First-principles data

With WC, we obtain for PdTa in P4/mmm a (ρλ)_ab of 7.177 10⁻¹⁶ Ω m² and an out-of-plane (c-axis) ρλ product of 7.871 10⁻¹⁶ Ω m².
Calculations on CuV₂C in R3m (lattice fixed to that of V₂RhC) with GGA-PBEsol yield a (ρλ)_ab of 8.100 10⁻¹⁶ Ω m² and an out-of-plane (c-axis) ρλ product of 9.941 10⁻¹⁶ Ω m².
Calculations on AgSb3 in P4/mmm (on the lattice of AgIn3) with GGA-PBEsol yield a (ρλ)_ab of 6.922 10⁻¹⁶ Ω m² and an out-of-plane (c-axis) ρλ product of 9.862 10⁻¹⁶ Ω m².
With GGA-PBEsol, we obtain for CoRuLaAs₂ in I4̄m2 a (ρλ)_ab of 23.23 10⁻¹⁶ Ω m², an out-of-plane (c-axis) ρλ product of 17.29 10⁻¹⁶ Ω m², a VRH Poisson's ratio of 0.303, a longitudinal sound speed in the polycrystalline material of 4.731 km/s, a transverse acoustic velocity v_T in polycrystalline form of 2.514 km/s and a Θ_D (elastic) of 320.2 K.
With GGA-PBEsol, we obtain for Ni₂V₂GeSi in P4mm a (ρλ)_ab of 15.10 10⁻¹⁶ Ω m², an out-of-plane (c-axis) ρλ product of 7.061 10⁻¹⁶ Ω m², a VRH Poisson's ratio of 0.331, a longitudinal sound speed in the polycrystalline material of 6.485 km/s, a transverse acoustic velocity v_T in polycrystalline form of 3.258 km/s and a Θ_D (elastic) of 470.4 K.
With r²SCAN, we obtain for TaMoCN in R3m (on the lattice of TaNbCN) a (ρλ)_ab of 7.441 10⁻¹⁶ Ω m² and an out-of-plane (c-axis) ρλ product of 37.67 10⁻¹⁶ Ω m².
With GGA-PBEsol, we obtain for AgO (silver(I,III) oxide) in P4₂/mmc a (ρλ)_ab of 21.07 10⁻¹⁶ Ω m² and an out-of-plane (c-axis) ρλ product of 12.14 10⁻¹⁶ Ω m².
Calculations on Nb₂Hf in P6̄m2 with r²SCAN yield a (ρλ)_ab of 8.860 10⁻¹⁶ Ω m² and an out-of-plane (c-axis) ρλ product of 10.89 10⁻¹⁶ Ω m².
Calculations on AlTi₂ in I4/mmm with GGA-PBEsol yield a (ρλ)_ab of 10.78 10⁻¹⁶ Ω m² and an out-of-plane (c-axis) ρλ product of 81.35 10⁻¹⁶ Ω m².
Calculations on Ni₂PdRuGe₂ in P4mm with GGA-PBEsol yield a (ρλ)_ab of 19.93 10⁻¹⁶ Ω m², an out-of-plane (c-axis) ρλ product of 19.07 10⁻¹⁶ Ω m² and a VRH Poisson's ratio of 0.404.
With r²SCAN, we obtain for TiLaN₂ in R3̄m a (ρλ)_ab of 12.68 10⁻¹⁶ Ω m² and an out-of-plane (c-axis) ρλ product of 12.32 10⁻¹⁶ Ω m².
Calculations on AuZr in P4/mmm with N12 yield a (ρλ)_ab of 5.489 10⁻¹⁶ Ω m² and an out-of-plane (c-axis) ρλ product of 7.845 10⁻¹⁶ Ω m².
Calculations on Au₂RhBa in R3̄m with r²SCAN yield a (ρλ)_ab of 11.47 10⁻¹⁶ Ω m² and an out-of-plane (c-axis) ρλ product of 58.95 10⁻¹⁶ Ω m².
Calculations on Pt3Au in P-6m2 with r²SCAN yield a (ρλ)_ab of 4.891 10⁻¹⁶ Ω m² and an out-of-plane (c-axis) ρλ product of 13.41 10⁻¹⁶ Ω m².
With GGA-PBEsol, we obtain for MgVRh2 in P4/mmm a (ρλ)_ab of 8.059 10⁻¹⁶ Ω m² and an out-of-plane (c-axis) ρλ product of 6.356 10⁻¹⁶ Ω m².
With r²SCAN, we obtain for ScMgS₂ in R3̄m a (ρλ)_ab of 12.38 10⁻¹⁶ Ω m² and an out-of-plane (c-axis) ρλ product of 35.75 10⁻¹⁶ Ω m².
With GGA-PBEsol, we obtain for NbZrCN in P4/mmm a (ρλ)_ab of 7.708 10⁻¹⁶ Ω m² and an out-of-plane (c-axis) ρλ product of 7.172 10⁻¹⁶ Ω m².
With GGA-PBEsol, we obtain for InPt₂Ti in P4/mmm a (ρλ)_ab of 12.26 10⁻¹⁶ Ω m² and an out-of-plane (c-axis) ρλ product of 14.72 10⁻¹⁶ Ω m².
With r²SCAN, we obtain for LuO in P63/mmc a (ρλ)_ab of 24.01 10⁻¹⁶ Ω m² and an out-of-plane (c-axis) ρλ product of 6.459 10⁻¹⁶ Ω m².
Calculations on PdIr in P4/mmm with optB86b-vdW yield a (ρλ)_ab of 4.973 10⁻¹⁶ Ω m² and an out-of-plane (c-axis) ρλ product of 4.766 10⁻¹⁶ Ω m².
Calculations on AuVHf₂ in P4/mmm with GGA-PBEsol yield a (ρλ)_ab of 7.863 10⁻¹⁶ Ω m², an out-of-plane (c-axis) ρλ product of 11.47 10⁻¹⁶ Ω m², a VRH Poisson's ratio of 0.390, a longitudinal sound speed in the polycrystalline material of 3.746 km/s, a transverse acoustic velocity v_T in polycrystalline form of 1.593 km/s and a Θ_D (elastic) of 204.8 K.
With r²SCAN, we obtain for TaAg2In in P4mm a (ρλ)_ab of 13.09 10⁻¹⁶ Ω m² and an out-of-plane (c-axis) ρλ product of 20.40 10⁻¹⁶ Ω m².
With GGA-PBEsol, we obtain for La₂CCl in R3̄m a (ρλ)_ab of 15.44 10⁻¹⁶ Ω m² and an out-of-plane (c-axis) ρλ product of 61.69 10⁻¹⁶ Ω m².
With GGA-PBEsol, we obtain for CuPdCaGe₂ in I4̄m2 a (ρλ)_ab of 12.16 10⁻¹⁶ Ω m², an out-of-plane (c-axis) ρλ product of 9.761 10⁻¹⁶ Ω m², a VRH Poisson's ratio of 0.341, a longitudinal sound speed in the polycrystalline material of 4.559 km/s, a transverse acoustic velocity v_T in polycrystalline form of 2.240 km/s and a Θ_D (elastic) of 287.1 K.
With GGA-PBEsol, we obtain for CaN₂ (calcium diazenide) in I4/mmm a (ρλ)_ab of 13.40 10⁻¹⁶ Ω m² and an out-of-plane (c-axis) ρλ product of 6.325 10⁻¹⁶ Ω m².
With r²SCAN, we obtain for Zn₂CuLa in R3m (lattice fixed to that of LaPtZn₂) a (ρλ)_ab of 13.42 10⁻¹⁶ Ω m² and an out-of-plane (c-axis) ρλ product of 22.18 10⁻¹⁶ Ω m².
Calculations on InHf₂N in R3̄m with r²SCAN yield a (ρλ)_ab of 16.43 10⁻¹⁶ Ω m², an out-of-plane (c-axis) ρλ product of 17.03 10⁻¹⁶ Ω m² and an energy relative to the P63/mmc phase of 43.64 meV/atom.
Calculations on ZrInGa2 in I-4m2 (on the lattice of ZrInAl2) with r²SCAN yield a (ρλ)_ab of 16.03 10⁻¹⁶ Ω m² and an out-of-plane (c-axis) ρλ product of 17.44 10⁻¹⁶ Ω m².
With r²SCAN, we obtain for tetragonal cesium superoxide a (ρλ)_ab of 23.64 10⁻¹⁶ Ω m² and an out-of-plane (c-axis) ρλ product of 8.165 10⁻¹⁶ Ω m².
Calculations on RuHfZr in I4mm with AM05 yield a (ρλ)_ab of 7.946 10⁻¹⁶ Ω m² and an out-of-plane (c-axis) ρλ product of 18.13 10⁻¹⁶ Ω m².
Calculations on Ga₂ZnSc in R3̄m with r²SCAN yield a (ρλ)_ab of 18.26 10⁻¹⁶ Ω m² and an out-of-plane (c-axis) ρλ product of 14.35 10⁻¹⁶ Ω m².
Calculations on Zn₃RhCa₂ in R3̄m with GGA-PBEsol yield a (ρλ)_ab of 11.15 10⁻¹⁶ Ω m², an out-of-plane (c-axis) ρλ product of 18.31 10⁻¹⁶ Ω m², a VRH Poisson's ratio of 0.304, a longitudinal sound speed in the polycrystalline material of 4.571 km/s, a transverse acoustic velocity v_T in polycrystalline form of 2.425 km/s and a Θ_D (elastic) of 307.2 K.